* monoclinic Sn2PbClF5 in Cm, #8: hybrid DFT (HSE06) calculated bandgap 3.97 eV